DFT results

Task: estimate the optB88-vdW on rev-vdW-DF2 geometries result for an ordered monolayer of the phosphonic acid C4H11O3P (R-PO(OH)2 → RPO3H* + H*, R = butyl, H* on a surface anion) on uncoated beta-Ga2O3(010) (remark: this kind of calculation missed its lab check; at one density or more, protons moved, so the layer isn't quite the equation's product; at one density or more, includes a rearrangement of the surface).
Answer: optimal packing density among 1.46, 2.91 and 4.37 (lowest energy per molecule) 1.46 molecules/nm²

Task: estimate the rev-vdW-DF2 result for MoO(OH)Cl2(ads) → MoO2Cl2(ads) + H(ads) on tetragonal MoSi2(110) (Mo/Si termination) (remark: this method puts whole depositions too far uphill).
Answer: ΔrE for separately adsorbed species -0.04 eV